Computed values

[RPBE//rev-vdW-DF2] cyclo[CCCH2CH2CCHCH2CH2]* + * → cyclo[CCCH2CH2CCCH2CH2]* + H* over Ir(100) (remark: not checked against measurements): reaction energy for separately adsorbed reactants and products = -0.44 eV
[r2SCAN] a-InZnO (In:Zn = 1:1), O atom (neighbours Zn at 1.87 Å (which has 3 O), Zn at 1.94 Å (4 O), Zn at 2.03 Å (4 O), Zn at 2.14 Å (4 O); 2.28 Å from the defect) at an O vacancy (charge +2; the missing O was bonded to 1 In and 2 Zn; nearest metals Zn at 2.1 Å, Zn at 2.1 Å, In at 2.5 Å, In at 3.4 Å and Zn at 3.5 Å) (remark: not checked against measurements; a learned potential made the glass; without the cell's charged background, about 0.2 eV higher per unit of positive charge; with the core hole its sign may differ): initial-state ΔBE(O 1s) vs. the O mean in the defect-free film = 0.48 eV, initial-state chemical shift of the O 1s XPS binding energy from the same atom's defect-free value = 0.85 eV
[r²SCAN on HSE06 geometries] wurtzite AlN [P63mc], Zr on Al's site next to a vacancy of N, charge +1, spin 1/2, about Cs symmetry, nucleus: Al with 4 N at 1.89 to 1.90 Å, 3.19 Å from the atom with the most spin: e²qQ/h of ²⁷Al = 1.19 MHz, Voronoi atomic spin population ρ = 0.033 electrons
[r²SCAN with a full core hole] a-InGaZnO (In:Ga:Zn = 1:4:1), O atom (of a hydroxyl; neighbours Ga at 1.85 Å (which has 4 O), In at 2.11 Å (5 O); H at 1.020 Å; 1.02 Å from the defect) at interstitial H (charge +1; as a hydroxyl; nearest metals In at 2.4 Å, Ga at 2.5 Å, Ga at 2.6 Å, Ga at 2.8 Å and Ga at 3.0 Å), 1 eV broadening applied, energy calibrant: measured ZnO peak (remark: not checked against measurements; a learned potential made the glass): O K-edge absorption intensity at the top of peak 1 of 3 (as a cross section) = 0.97 Mb, maximum cross-section σ_max of O K-edge absorption peak 2 of 3 = 1.60 Mb, σ_peak (O K-edge XAS, peak 3 of 3) = 0.67 Mb
[harmonic transition-state theory on RPBE//rev-vdW-DF2] splitting of surface-bound SiHCl3 into surface-bound SiHCl2 and Cl on the Co/Si-terminated (100) face of CoSi already carrying 13.7 adsorbed silicon atoms per square nanometer, A = 1.17 nm² (remark: the saddle is mainly another motion than the bond's breaking; the reactant is unbound in this method, so this means little): log10 of the forward rate coefficient in s⁻¹ at 200 °C = 2.5, log10 of the forward rate coefficient in s⁻¹ at 300 °C = 4.2, log10 of the forward rate coefficient in s⁻¹ at 400 °C = 5.4
[DD-PBE0 on HSE06 geometries] HfZrO4 [Pc], Ta on Hf's site, polar orthorhombic phase, Hf and Zr in alternate (001) planes, charge 0, spin 1/2, about C1 symmetry, nucleus: Zr with 7 O at 2.04 to 2.26 Å, 3.92 Å from the atom with the most spin (remark: hardly checked against measurements for such a metal; the isotropic part is numerically unsure by about 3 MHz; the isotropic part lacks core polarization): ⁹¹Zr Fermi contact term A_iso = -3.78 MHz
[LAK on r²SCAN geometries] amorphous In-Zn oxide (In:Zn = 5:1), O atom (bonded to 4 In at 2.14 to 2.19 Å), defect-free, quenched sample 5 (remark: such values missed their lab check; a learned potential made the glass): ¹⁷O quadrupole coupling constant (C_Q) = 1.44 MHz
[r2SCAN] substitutional Pd on the Ru site in amorphous Ru50Zr50, average over sites (remark: not checked against measurements; a learned potential made the glass; sites were chosen for an easy hop of the host's atom): defect-pair binding energy with a neighbouring V_Ru (positive: attractive, negative: repulsive) = -0.02 eV, vacancy-mediated migration barrier into an adjacent Ru vacancy = 0.82 eV
[harmonic transition-state theory on RPBE//rev-vdW-DF2] *RuCl2(CO)3 → *RuCl(CO)3 + *Cl on Ru(0001) predosed with silicon to 11.8 atoms nm⁻², A = 1.02 nm² (remark: the layer has a lower arrangement that the search missed; an earlier saddle may be higher; may be too fast, as any rise to the separated fragments isn't counted): log10 of the reactive sticking coefficient at 300 °C = 0.0
[r2SCAN] rutile GeO2, As on the Ge site neighboring Si on the Ge site, charge -1, C2v symmetry, local vibrational mode: the only one, in a phonon gap (remark: its lab check passed, but had no case like this; may lie within the host's longitudinal optical band): harm. freq. = 486 cm^-1, harmonic LVM frequency ω with ³⁰Si instead of ²⁸Si as the defect Si atom = 484 cm^-1
[HSE06 on r²SCAN geometries] anatase TiO2 (I41/amd) with Ta/(Ta+Ti) = 6.25% (1.8×10²¹ cm⁻³), neutral dopants in a periodic supercell, undoped r2SCAN lattice parameters, without SOC (remark: not checked against measurements): height of the Fermi level above the conduction band bottom for rigid-band doping of the pure crystal to the same free-electron density = 0.495 eV, Fermi-level density of states N(E_F) for the same number of electrons in rigid host bands = 7.6e+21 per eV per cm³
[r2SCAN] AlN (P63mc) with B on 2.78% of the Al sites (1.3×10²¹ cm⁻³), periodic array of neutral dopants, at the undoped r2SCAN lattice, no spin-orbit coupling (remark: the same calculation in HSE06 missed its lab check): calculated E_g(doped) − E_g(undoped), taken between host-like band edges = -0.129 eV
[HSE06] La on Si's site with added H near the interface of nitrided SiO2 on the polar faces of 4H-SiC, depth 2.9 Å into 4H-SiC measured from interface 1, the (0001) Si face of 4H-SiC facing nitrided SiO2 (remark: one site in one model; shallow levels aren't counted): equilibrium charge state for E_F = E_VBM of 4H-SiC = 1 e, stable charge state for E_F at the 4H-SiC conduction band minimum = -1 e
[PBEsol] OH-terminated α-cristobalite SiO2(101) with 4.9 single Si-OH groups per nm², band of the C-C stretch of CH bonded to two C and Hf (mixed with the bend of CH bonded to two C and Hf; C-C stretch of CH3 bonded to C; the higher in wavenumber of 2 such; one mode per cell) at the reacting site after the step O-H* + Hf(MeCp)2Me(OMe) → O-Hf(MeCp)Me(OMe)* + MeCpH, simulation cell of 1.6 nm² (remark: such values missed their lab check in r2SCAN+rVV10; the product may have lower forms): harm. freq. = 1494 cm^-1
[optB88-vdW//rev-vdW-DF2] the reaction Al(N(CH3)2)(iPr-amd)* → Al(N(CH3)2)* + iPr-amd* on Al-terminated Ni2Al3(10-11), iPr-amd: N,N'-diisopropylacetamidinate (remark: the same calculation in rev-vdW-DF2 missed its lab check; a much lower path may exist; DFT didn't follow the whole path): activation energy from the adsorbed reactant = 1.52 eV
[RPBE] substitutionally Ta-doped Σ5 (210)[001] symmetric tilt GB in fcc Cu, GB coverage of one Ta atom per 0.14 nm², uniaxial strain along the GB normal at 0 K with no lateral strain, 30-site bicrystal supercell, shortest dimension 3.6 Å, 12 Å between GBs, zero strain at the solute-free bicrystal length, positive in tension (remark: not fully relaxed): σ_nn(ε = 27%) = 11.3 GPa